With r²SCAN+rVV10, we obtain for triclinic C$_{32}$H$_{30}$Mn$_2$N$_2$O$_{10}$ (P$\bar{1}$) a 2p orbital population per N atom (occupied states) of 3.3, an occupied N 2p band centre relative to the VBM of -5.25 eV, a 1s orbital population per H atom (occupied states) of 0.6, an occupied H 1s band centre relative to the VBM of -6.96 eV, a 3d orbital population per Mn atom (occupied states) of 5.2 and an occupied Mn 3d band centre relative to the VBM of -1.78 eV.
With r2SCAN, we obtain for cubic LaYMgGa (F$\bar{4}$3m) a 4s orbital population per Ga atom (occupied states) of 1.2, a Ga 4s-band center vs. E$_F$ (occupied states) of -6.00 eV, a 4p orbital population per Ga atom (occupied states) of 2.5 and a Ga 4p-band center vs. E$_F$ (occupied states) of -1.58 eV.
Calculations on orthorhombic Cs$_2$Ni$_3$Te$_4$ (Fmmm) with r²SCAN+rVV10 yield a 5p orbital population per Te atom (occupied states) of 4.6 and an occupied Te 5p band centre relative to the VBM of -3.22 eV.
Calculations on orthorhombic La$_4$BiTeS$_2$ (Imma) with r²SCAN+rVV10 yield a 5d orbital population per La atom (occupied states) of 2.1, a 4f orbital population per La atom (occupied states) of 0.2, a La 4f-band center vs. E$_F$ (occupied states) of -2.15 eV, a 6s orbital population per Bi atom (occupied states) of 1.5, a Bi 6s-band center vs. E$_F$ (occupied states) of -10.75 eV and a 6p orbital population per Bi atom (occupied states) of 3.6.
Calculations on tetragonal La$_4$ScMg$_5$ (P4/mmm) with r2SCAN yield a 5d orbital population per La atom (occupied states) of 2.8, a La 5d-band center vs. E$_F$ (occupied states) of -1.11 eV, a 4f orbital population per La atom (occupied states) of 0.1, a La 4f-band center vs. E$_F$ (occupied states) of -0.63 eV, a 3d orbital population per Sc atom (occupied states) of 2.0 and a Sc 3d-band center vs. E$_F$ (occupied states) of -0.89 eV.
With r²SCAN+U, we obtain for trigonal InMoO$_4$ (P$\bar{3}$m1) a 2p orbital population per O atom (occupied states) of 4.8 and an occupied O 2p band centre relative to the VBM of -2.84 eV.
Calculations on rhombohedral SrRuGa$_2$ (R$\bar{3}$m) with r2SCAN yield a 4d orbital population per Ru atom (occupied states) of 7.7, a Ru 4d-band center vs. E$_F$ (occupied states) of -1.72 eV, a 4s orbital population per Ga atom (occupied states) of 1.2, a Ga 4s-band center vs. E$_F$ (occupied states) of -6.47 eV, a 4p orbital population per Ga atom (occupied states) of 2.3 and a Ga 4p-band center vs. E$_F$ (occupied states) of -2.71 eV.
With r2SCAN, we obtain for tetragonal La$_6$ZnGa (I4/mmm) a 5d orbital population per La atom (occupied states) of 2.3, a La 5d-band center vs. E$_F$ (occupied states) of -1.10 eV, a 4f orbital population per La atom (occupied states) of 0.1, a La 4f-band center vs. E$_F$ (occupied states) of -0.75 eV, a 3d orbital population per Zn atom (occupied states) of 9.9 and a Zn 3d-band center vs. E$_F$ (occupied states) of -7.24 eV.
With r2SCAN, we obtain for tetragonal Sr$_2$LaAl$_2$O$_7$ (I4/mmm) a 2p orbital population per O atom (occupied states) of 5.1 and an O 2p-band center vs. E$_F$ (occupied states) of -1.89 eV.
Calculations on tetragonal CaZnNiF$_6$ (P4$_2$nm) with r²SCAN+U yield a 3d orbital population per Zn atom (occupied states) of 10, an occupied Zn 3d band centre relative to the VBM of -3.00 eV, a 3d orbital population per Ni atom (occupied states) of 8.1, an occupied Ni 3d band centre relative to the VBM of -1.40 eV, a 2p orbital population per F atom (occupied states) of 5.8 and an occupied F 2p band centre relative to the VBM of -2.62 eV.
Calculations on monoclinic RbUBS$_4$ (P2$_1$/m) with r2SCAN yield a 4p orbital population per Rb atom (occupied states) of 6.0, an occupied Rb 4p band centre relative to the VBM of -10.93 eV, a 6d orbital population per U atom (occupied states) of 2.2, a 5f orbital population per U atom (occupied states) of 2.9, an occupied U 5f band centre relative to the VBM of -0.65 eV and a 2p orbital population per B atom (occupied states) of 2.3.
With r²SCAN+rVV10, we obtain for Tl4PbBr6 (R-3c) a 6s orbital population per Tl atom (occupied states) of 2.0, an occupied Tl 6s band centre relative to the VBM of -3.75 eV, a 6p orbital population per Tl atom (occupied states) of 0.8, a 6s orbital population per Pb atom (occupied states) of 1.9, an occupied Pb 6s band centre relative to the VBM of -6.46 eV and a 6p orbital population per Pb atom (occupied states) of 1.4.
With r2SCAN, we obtain for Ba2Au7Sn (P-4m2) a 5p orbital population per Sn atom (occupied states) of 3.0 and a Sn 5p-band center vs. E$_F$ (occupied states) of -3.06 eV.
With r2SCAN, we obtain for monoclinic LaYAc$_2$O$_6$ (P2$_1$/c) a 5d orbital population per La atom (occupied states) of 1.2, an occupied La 5d band centre relative to the VBM of -1.84 eV, a 4f orbital population per La atom (occupied states) of 0.3, an occupied La 4f band centre relative to the VBM of -0.86 eV, a 4d orbital population per Y atom (occupied states) of 1.2 and an occupied Y 4d band centre relative to the VBM of -1.78 eV.
Calculations on HfTi2GaC (P4/mmm) with r2SCAN yield a 4p orbital population per Ga atom (occupied states) of 2.6, a Ga 4p-band center vs. E$_F$ (occupied states) of -2.55 eV, a 2p orbital population per C atom (occupied states) of 3.4 and a C 2p-band center vs. E$_F$ (occupied states) of -3.89 eV.
With r2SCAN, we obtain for tetragonal Ba$_2$TaNb$_4$O$_9$ (P4/mmm) a 2p orbital population per O atom (occupied states) of 4.9 and an O 2p-band center vs. E$_F$ (occupied states) of -6.04 eV.
Calculations on triclinic La$_3$Fe$_2$Ru$_4$ (P$\bar{1}$) with r2SCAN yield a 4d orbital population per Ru atom (occupied states) of 7.3 and a Ru 4d-band center vs. E$_F$ (occupied states) of -1.96 eV.
With r2SCAN, we obtain for monoclinic Ag$_7$Au$_4$Sb (C2/m) a 4d orbital population per Ag atom (occupied states) of 9.9, an Ag 4d-band center vs. E$_F$ (occupied states) of -4.74 eV, a 5d orbital population per Au atom (occupied states) of 9.8, an Au 5d-band center vs. E$_F$ (occupied states) of -4.37 eV, a 5s orbital population per Sb atom (occupied states) of 1.8 and a Sb 5s-band center vs. E$_F$ (occupied states) of -9.49 eV.
Calculations on SrCaLaSbO6 (P-1) with r2SCAN yield a 5d orbital population per La atom (occupied states) of 1.2, an occupied La 5d band centre relative to the VBM of -2.28 eV, a 4f orbital population per La atom (occupied states) of 0.3, an occupied La 4f band centre relative to the VBM of -1.24 eV, a 5s orbital population per Sb atom (occupied states) of 0.7 and an occupied Sb 5s band centre relative to the VBM of -6.99 eV.
With r²SCAN+rVV10, we obtain for monoclinic C$_{14}$H$_8$Cl$_2$F$_4$Hg$_2$O$_2$ (Cc) a 2p orbital population per O atom (occupied states) of 4.4, an occupied O 2p band centre relative to the VBM of -3.37 eV, a 3p orbital population per Cl atom (occupied states) of 5.6, an occupied Cl 3p band centre relative to the VBM of -1.98 eV, a 2p orbital population per F atom (occupied states) of 5.2 and an occupied F 2p band centre relative to the VBM of -5.90 eV.
Calculations on C7H9NO (Pc) with r²SCAN+rVV10 yield a 2p orbital population per C atom (occupied states) of 2.8, an occupied C 2p band centre relative to the VBM of -4.92 eV, a 1s orbital population per H atom (occupied states) of 0.6, an occupied H 1s band centre relative to the VBM of -5.95 eV, a 2p orbital population per O atom (occupied states) of 4.7 and an occupied O 2p band centre relative to the VBM of -5.05 eV.
With r2SCAN, we obtain for trigonal LiBaHgF$_6$ (P312) a 5p orbital population per Ba atom (occupied states) of 5.9, a Ba 5p-band center vs. E$_F$ (occupied states) of -9.75 eV, a 5d orbital population per Hg atom (occupied states) of 9.6, a Hg 5d-band center vs. E$_F$ (occupied states) of -5.00 eV, a 2p orbital population per F atom (occupied states) of 5.7 and a F 2p-band center vs. E$_F$ (occupied states) of -2.44 eV.
With r2SCAN, we obtain for cubic ScNiPdGa (F$\bar{4}$3m) a 3d orbital population per Sc atom (occupied states) of 1.9, a Sc 3d-band center vs. E$_F$ (occupied states) of -2.65 eV, a 3d orbital population per Ni atom (occupied states) of 8.9, a Ni 3d-band center vs. E$_F$ (occupied states) of -1.81 eV, a 4d orbital population per Pd atom (occupied states) of 9.2 and a Pd 4d-band center vs. E$_F$ (occupied states) of -3.85 eV.
With r2SCAN, we obtain for SmPN3 (C2/c) a 5d orbital population per Sm atom (occupied states) of 1.4, an occupied Sm 5d band centre relative to the VBM of -3.00 eV, a 3p orbital population per P atom (occupied states) of 1.3, an occupied P 3p band centre relative to the VBM of -6.35 eV, a 2p orbital population per N atom (occupied states) of 4.1 and an occupied N 2p band centre relative to the VBM of -3.29 eV.
Calculations on trigonal Pt$_2$SbTe$_3$ (P$\bar{3}$m1) with r²SCAN+rVV10 yield a 5s orbital population per Te atom (occupied states) of 1.9, a Te 5s-band center vs. E$_F$ (occupied states) of -11.98 eV, a 5p orbital population per Te atom (occupied states) of 4.1 and a Te 5p-band center vs. E$_F$ (occupied states) of -3.89 eV.
Calculations on čejkaite (sodium uranyl tricarbonate) (Cc) with r2SCAN yield a 6d orbital population per U atom (occupied states) of 1.7, an occupied U 6d band centre relative to the VBM of -3.52 eV, a 5f orbital population per U atom (occupied states) of 2.5, an occupied U 5f band centre relative to the VBM of -1.65 eV, a 2p orbital population per C atom (occupied states) of 1.4 and an occupied C 2p band centre relative to the VBM of -5.35 eV.
With r²SCAN+rVV10, we obtain for triclinic C$_{26}$H$_{28}$CdN$_4$O$_8$ (P$\bar{1}$) a 2p orbital population per C atom (occupied states) of 2.7, an occupied C 2p band centre relative to the VBM of -5.02 eV, a 2p orbital population per O atom (occupied states) of 4.7 and an occupied O 2p band centre relative to the VBM of -3.74 eV.
Calculations on monoclinic Na$_2$CuCoF$_6$ (P2$_1$/c) with r²SCAN+U yield a 3d orbital population per Cu atom (occupied states) of 9.1, an occupied Cu 3d band centre relative to the VBM of -2.46 eV, a 3d orbital population per Co atom (occupied states) of 7.1, an occupied Co 3d band centre relative to the VBM of -2.92 eV, a 2p orbital population per F atom (occupied states) of 5.8 and an occupied F 2p band centre relative to the VBM of -4.61 eV.
Calculations on LaRuC2 (Amm2) with r2SCAN yield a 5d orbital population per La atom (occupied states) of 1.8, a La 5d-band center vs. E$_F$ (occupied states) of -3.27 eV, a 4f orbital population per La atom (occupied states) of 0.2, a La 4f-band center vs. E$_F$ (occupied states) of -2.10 eV, a 4d orbital population per Ru atom (occupied states) of 7.0 and a Ru 4d-band center vs. E$_F$ (occupied states) of -2.68 eV.
With r²SCAN+U+rVV10, we obtain for triclinic RbSrFe$_2$Br$_8$ (P1) a 4p orbital population per Rb atom (occupied states) of 6.0, an occupied Rb 4p band centre relative to the VBM of -9.95 eV, a 3d orbital population per Fe atom (occupied states) of 6.1, an occupied Fe 3d band centre relative to the VBM of -5.02 eV, a 4p orbital population per Br atom (occupied states) of 5.6 and an occupied Br 4p band centre relative to the VBM of -2.31 eV.
With r2SCAN, we obtain for TiMnPtGa (F-43m) a 3d orbital population per Ti atom (occupied states) of 2.9, a Ti 3d-band center vs. E$_F$ (occupied states) of -2.47 eV, a 3d orbital population per Mn atom (occupied states) of 5.7, a Mn 3d-band center vs. E$_F$ (occupied states) of -2.66 eV, a 5d orbital population per Pt atom (occupied states) of 8.9 and a Pt 5d-band center vs. E$_F$ (occupied states) of -4.67 eV.
Calculations on orthorhombic TlCuHfSe$_3$ (Cmcm) with r2SCAN yield a 4p orbital population per Se atom (occupied states) of 4.6 and an occupied Se 4p band centre relative to the VBM of -3.33 eV.